First-principles data

1. Lu4Ir2AgAuC2 (I4/mmm), +1.12% shear strain between [100] and [001]: HISS density of states within about 0.2 eV of the Fermi energy 0.201 states/eV per atom, total energy per atom referenced to zero strain 0.380 meV atom⁻¹, shear stress τ 0.600 GPa
2. VCu₂Zn (P4/mmm): vdW-DF-cx density of states within about 0.2 eV of the Fermi energy 0.701 states/eV per atom, avg. Fermi velocity vF 4.365 10⁵ m/s
3. LaNi (R-3m): DFT-PBEsol density of states within about 0.2 eV of the Fermi energy 1.189 states/eV per atom, avg. Fermi velocity vF 2.512 10⁵ m/s
4. CaYPdAg (F-43m): DFT (LDA) density of states within about 0.2 eV of the Fermi energy 0.596 states/eV per atom, avg. Fermi velocity vF 6.507 10⁵ m/s
5. cubic V₃Si, +1.6% uniaxial strain along [111], other dimensions held: AM05 density of states within about 0.2 eV of the Fermi energy 1.520 states/eV per atom, total energy per atom referenced to zero strain 2.419 meV atom⁻¹, tension-positive uniaxial stress 4.328 GPa
6. HfNb₃N₄ (Pmm2): DFT (LDA) density of states within about 0.2 eV of the Fermi energy 0.374 states/eV per atom
7. ScNi4Pb (Cmmm): optB86b-vdW density of states within about 0.2 eV of the Fermi energy 0.926 states/eV per atom
8. WMnFeAl (F-43m), +2% biaxial strain in the (001) plane: DFT (r2SCAN) density of states within about 0.2 eV of the Fermi energy 0.150 states/eV per atom, total energy per atom referenced to zero strain 15.66 meV atom⁻¹, ⟨σ∥⟩ (tension positive) 9.943 GPa, avg. Fermi velocity vF 2.141 10⁵ m/s
9. Sc2TeSe (P63/mmc): rev-vdW-DF2 density of states within about 0.2 eV of the Fermi energy 0.424 states/eV per atom
10. LaZrNi₂ (Amm2): hybrid DFT (HSE06) density of states within about 0.2 eV of the Fermi energy 0.640 states/eV per atom, avg. Fermi velocity vF 4.089 10⁵ m/s
11. InGaAs₂ (Pmm2): TASK density of states within about 0.2 eV of the Fermi energy 0.321 states/eV per atom
12. ScCoSi (P4/nmm), on the lattice of LuCoSi: MS0 density of states within about 0.2 eV of the Fermi energy 0.419 states/eV per atom
13. BaZn₂Al₂ (P4/mmm): DFT (LDA) density of states within about 0.2 eV of the Fermi energy 0.425 states/eV per atom
14. La₂AlPb (Amm2): DFT (LDA) density of states within about 0.2 eV of the Fermi energy 1.035 states/eV per atom, avg. Fermi velocity vF 2.329 10⁵ m/s
15. Pt₄AgTiCu₄ (Pmmm), -3% biaxial strain in the (100) plane: DFT (LDA) density of states within about 0.2 eV of the Fermi energy 0.453 states/eV per atom
16. YAg₂In₄ (P4/mmm): r²SCAN+rVV10 density of states within about 0.2 eV of the Fermi energy 0.388 states/eV per atom